Computed values

* TiNiIrAl in F-43m, at 8 GPa: HSE computed VBM–CBM gap 0.00 eV
* Bi1 O3 Sc1 in Cc, monoclinic, +3% equibiaxial strain in (100), other strain components zero: HISS+SOC computed VBM–CBM gap 4.21 eV
* Ga4 In1 P4 Sb1 in R3m, rhombohedral, shear strain of +4.5% between the [11-20] and [1-100] directions: HSE computed VBM–CBM gap 0.38 eV
* Cl4 I2 Rb2 Te1 in I4/m, tetragonal, with the lattice vectors of Cs$_{2}$TeCl$_{4}$I$_{2}$: DD-r2SCANH computed VBM–CBM gap 3.48 eV
* Hf1 S1 Se2 Te1 Zr1 in P1, triclinic: HSE06+D3(BJ) (remark: doubtful: the gap is so narrow that the bands may be crossed or inverted) computed VBM–CBM gap 0.12 eV
* Al3 In1 N4 in Amm2, orthorhombic, -1.6% axial strain in the [100] direction: B1WC computed VBM–CBM gap 3.06 eV
* Ag1 In1 Mg2 Se4 in I-42m, tetragonal: DFT-LDA computed VBM–CBM gap 1.07 eV
* B1 I1 Mg2 N2 in C2/c, monoclinic: GGA-PBEsol computed VBM–CBM gap 3.31 eV
* C1 Ge4 Si5 in R3m, rhombohedral, -1% axial strain in the [0001] direction: r²SCAN computed VBM–CBM gap 0.00 eV
* Al1 In1 N4 Y2 in P3m1, trigonal: HSE computed VBM–CBM gap 2.07 eV
* Ca1 Cu2 S4 Si1 in I-42m, tetragonal: HSE computed VBM–CBM gap 3.06 eV
* InPO4 in I41/amd: HSE12s computed VBM–CBM gap 5.53 eV; vs experiment: InPO4 (orthorhombic, Cmcm): band gap 4.5 eV
* Al2 S2 Te1 in C2/m, monoclinic: HSE06+D3(BJ) computed VBM–CBM gap 0.90 eV
* aluminum niobate (AlNbO$_{4}$) in C2/c, monoclinic: rMGGAC computed VBM–CBM gap 3.46 eV
* Mg4SSe3 in I-42m: HSE computed VBM–CBM gap 3.76 eV
* chlorine monofluoride (ClF) in P2$_{1}$/c, monoclinic, external pressure of 3 GPa: DFT-LDA computed VBM–CBM gap 1.34 eV
* Ag2 Ge1 Mg1 S4 in P-42m, tetragonal, with the lattice vectors of MgAg$_{2}$SnS$_{4}$: HSE computed VBM–CBM gap 1.67 eV
* Ba1 Cu1 O2 Se1 Sr1 in I4/mmm, tetragonal: optB88-vdW computed VBM–CBM gap 0.00 eV
* Mg2 O3 Zn1 in I4/mmm, tetragonal, external pressure of 8 GPa: HSE03 computed VBM–CBM gap 4.29 eV
* Ag1 Cu1 In2 Te4 in I-42m, tetragonal: HSE computed VBM–CBM gap 0.71 eV
* Bi4 Ca1 Mg5 in P-3m1, trigonal: HSE computed VBM–CBM gap 0.51 eV
* Cr1 Ni4 in I4/m, tetragonal, with the lattice vectors of MoNi$_{4}$: HSE computed VBM–CBM gap 0.00 eV
* Ge1 O4 Si1 in I4$_{1}$md, tetragonal, ε = +2% along [110], all other strain components zero: HSE computed VBM–CBM gap 5.06 eV
* Se1 Ta1 Te3 Zr1 in P3m1, trigonal, (0001) biaxial strain, ε = +1%: rVV10 computed VBM–CBM gap 0.00 eV
* Ga2 N4 Sn1 Zn1 in I-42m, tetragonal: TPSS computed VBM–CBM gap 0.66 eV
* sodium zinc arsenate (NaZnAsO$_{4}$) in I-4, tetragonal, -2% axial strain in the [100] direction: r²SCAN computed VBM–CBM gap 3.68 eV
* Al5 Ru1 in I4/mcm, tetragonal: WC computed VBM–CBM gap 0.00 eV
* Ba3SrSn2S8 in C2: MS0 computed VBM–CBM gap 3.13 eV
* BeZnCdS2Se in P21: GGA-PBEsol computed VBM–CBM gap 2.06 eV
* Al1 B1 N2 in P-4m2, tetragonal, external pressure of 2.5 GPa: LDA (VWN) computed VBM–CBM gap 2.55 eV
* Hf2N2S in Immm: GLLB-SC computed VBM–CBM gap 3.72 eV
* LiCa2PSe in P4/mmm, -4.5% biaxial strain in the (001) plane, other dimensions held: DD-r2SCANH computed VBM–CBM gap 2.60 eV